Simulation summary

amorphous GeSe2, reaction Ge-Se + HF → Ge-F + H-Se of one molecule with one Ge-Se bond, at one 2.37 Å bond picked as typical, with the attacked Ge bonded to 4 Se, and the leaving Se to 2 Ge at an angle of 98° to the bond, with the molecule beside it, before it reacts by r²SCAN+rVV10 (remark: a learned potential made the glass) => net atomic charge on the attacked Ge (Bader) 0.99 e, Bader charge on the leaving Se atom -0.50 e, Bader charge on the F atom of the molecule -0.79 e, net Bader charge on the transferring H 0.70 e